Computed values

compound	symmetry	case	method	remark	result
4H-silicon carbide	P6_3mc	Ge-on-Si substitution (GeSi), 4H polytype, hexagonal (h) Si site, neutral, 1e20 defects/cm³, averaged over directions	HSE06 (partly with r2SCAN force constants) + T-matrix and Boltzmann transport	the same calculation in r2SCAN missed its lab check	lattice thermal conductivity at 300 K with defect scattering from the mass difference only 243 W m-1 K-1; lattice thermal conductivity at 300 K with defect scattering from force-constant changes only 453 W m-1 K-1
diamond cubic silicon	Fd-3m	Al interstitial (Al(i)), charge +1, no free-carrier scattering	r2SCAN + T-matrix and Boltzmann transport	this method missed its lab check on dopants that give free carriers	κ_L at 300 K with 1 × 10¹⁷ defects/cm³ 165 W m-1 K-1; lattice thermal conductivity (LTC) with 1 × 10^18 defects/cm^3 at T = 300 K 163 W m-1 K-1; κ_ph (T = 300 K, n_def = 1 × 10¹⁹ cm⁻³) 152 W m-1 K-1; lattice thermal conductivity κ_L (300 K, 1e20 defects/cm³) 107 W m-1 K-1; phononic thermal conductivity at 300 K with 1 × 10²¹ defects per cubic centimetre 51.4 W m-1 K-1